1. zinc blende GaN with Sc on 8.33% of the cation sites, stress-free, one quasi-random Ga44Sc4N48 cell: r2SCAN+rVV10 Ga effective coordination number 4.0, mean bond length of gallium atoms 1.949 Å, Sc effective coordination number 4.0, mean bond length of scandium atoms 2.060 Å, N effective coordination number 4.0, mean bond length of nitrogen atoms 1.955 Å
2. wurtzite GaN co-doped with Ca (8.33% of cation sites) and Zr (8.33% of cation sites), (0001) film, +2% epitaxial strain, one Ga40Ca4Zr4N48 SQS supercell: r2SCAN+rVV10 Ga effective coordination number 3.9, mean bond length of gallium atoms 1.971 Å, Ca effective coordination number 4.0, mean bond length of calcium atoms 2.291 Å, Zr effective coordination number 4.1, mean bond length of zirconium atoms 2.091 Å
3. w-GaN:Y with Y at 16.7% of cation sites, (0001) film, +3% epitaxial strain, one Ga40Y8N48 SQS supercell: r2SCAN+rVV10 Ga effective coordination number 4.0, mean bond length of gallium atoms 1.984 Å, Y effective coordination number 4.1, mean bond length of yttrium atoms 2.250 Å, N effective coordination number 3.7, mean bond length of nitrogen atoms 2.005 Å
4. sphalerite-type GaN with Ca and Si occupying 16.7% and 16.7% of the cation sublattice, respectively, σ = 0, single SQS configuration, Ga32Ca8Si8N48: r2SCAN+rVV10 Ga effective coordination number 3.8, mean bond length of gallium atoms 1.950 Å, Si effective coordination number 3.9, mean bond length of silicon atoms 1.777 Å, Ca effective coordination number 4.0, mean bond length of calcium atoms 2.238 Å
5. NaCl-type GaN with 33.3% Mg and 16.7% Ta substitution on the cation sublattice, σ = 0, single SQS configuration, Ga24Mg16Ta8N48: r2SCAN+rVV10 Ga effective coordination number 5.6, mean bond length of gallium atoms 2.111 Å, Ta effective coordination number 5.6, mean bond length of tantalum atoms 2.080 Å, Mg effective coordination number 5.9, mean bond length of magnesium atoms 2.193 Å
6. Ga-substituted polar orthorhombic Hf0.5Zr0.5O2 with Ga on 6.25% of cation sites and 1.56% of the O sites vacant to compensate it, on a (001) polar-phase template at -2% epitaxial strain, in its own energetically favored orientation, one Hf15Zr15Ga2O63 quasirandom configuration: r2SCAN+rVV10 Ga effective coordination number 5.1, mean bond length of gallium atoms 1.970 Å, Hf effective coordination number 6.7, mean bond length of hafnium atoms 2.127 Å, Zr effective coordination number 6.5, mean bond length of zirconium atoms 2.135 Å
7. wurtzite GaN co-doped with Mg (8.33% of cation sites) and Hf (8.33% of cation sites), σ = 0, single SQS configuration, Ga40Mg4Hf4N48: r2SCAN+rVV10 Ga effective coordination number 4.0, mean bond length of gallium atoms 1.949 Å, Mg effective coordination number 4.0, mean bond length of magnesium atoms 2.057 Å, Hf effective coordination number 4.0, mean bond length of hafnium atoms 2.040 Å
8. w-GaN:Lu with Lu at 33.3% of cation sites, (0001) film, 0% epitaxial strain, one Ga32Lu16N48 SQS supercell: r2SCAN+rVV10 Ga effective coordination number 4.0, mean bond length of gallium atoms 1.969 Å, Lu effective coordination number 4.0, mean bond length of lutetium atoms 2.168 Å, N effective coordination number 3.7, mean bond length of nitrogen atoms 2.012 Å
9. NaCl-type GaN with 25% Mg and 25% Si substitution on the cation sublattice, σ = 0, single SQS configuration, Ga24Mg12Si12N48: r2SCAN+rVV10 Ga effective coordination number 5.6, mean bond length of gallium atoms 2.082 Å, Si effective coordination number 5.3, mean bond length of silicon atoms 1.910 Å, Mg effective coordination number 5.9, mean bond length of magnesium atoms 2.163 Å
10. w-GaN:B with B at 4.17% of cation sites, (0001) film, -2% epitaxial strain, one Ga46B2N48 SQS supercell: r2SCAN+rVV10 Ga effective coordination number 4.0, mean bond length of gallium atoms 1.922 Å, B effective coordination number 4.0, mean bond length of boron atoms 1.636 Å, N effective coordination number 3.8, mean bond length of nitrogen atoms 1.897 Å
11. rock salt GaN with Ti on 12.5% of the cation sites and compensating vacancies on 4.17% of the cation sites, stress-free, one quasi-random Ga40Ti6N48 cell: r2SCAN+rVV10 Ga effective coordination number 5.9, mean bond length of gallium atoms 2.099 Å, Ti effective coordination number 5.1, mean bond length of titanium atoms 2.044 Å, N effective coordination number 5.6, mean bond length of nitrogen atoms 2.093 Å
12. Sc-substituted GaN in the rocksalt structure (Sc cation-site fraction 4.17%), σ = 0, single SQS configuration, Ga46Sc2N48: r2SCAN+rVV10 Ga effective coordination number 6.0, mean bond length of gallium atoms 2.108 Å, Sc effective coordination number 6.0, mean bond length of scandium atoms 2.183 Å, N effective coordination number 6.0, mean bond length of nitrogen atoms 2.110 Å